Simulation summary

Calculations on CCHCHCHCHC adsorbed on Ir(111) already carrying 3.9 N adatoms per square nanometre (simulation cell of 1.03 nm² in the surface plane) with RPBE//rev-vdW-DF2 (remark: the same calculation in rev-vdW-DF2 missed its lab check on clean surfaces; the layer rearranges into a higher form than its reference, and a lower one may exist) yield a formation energy (against CH4(g) and H2(g)) of 8.53 eV and a change in adsorption energy from the clean surface (positive if weaker) of 1.02 eV.